Calculated properties

compound; system; theory; result
activated complex in the gas-phase protolytic reaction between IrF5I and HI that yields IrF4I2 and HF; quartet path, step 2 of 2; ωB97X-D3(BJ); "r(Ir–F) of the scissile bond 2.66 Å; Mayer bond order (MBO) of the Ir–F bond cleaved during the reaction 0.14; r(H–I) of the scissile bond 4.19 Å; Mayer bond order (MBO) of the H–I bond cleaved during the reaction 0.00; r(Ir–I) for the bond made in the reaction 3.55 Å; Mayer bond index of the Ir-I bond that the reaction creates 0.12"
product-side complex in the gas-phase protolytic ligand exchange Ir(NH2)F5 + NH3 → Ir(NH2)2F4 + HF; quartet; ωB97X-D3(BJ); "r(Ir–F) of the scissile bond 3.67 Å; Mayer bond order (MBO) of the Ir–F bond cleaved during the reaction 0.00; r(H–N) of the scissile bond 2.70 Å; Mayer bond order (MBO) of the H–N bond cleaved during the reaction 0.00; r(Ir–N) for the bond made in the reaction 1.95 Å; Mayer bond index of the Ir-N bond that the reaction creates 1.00"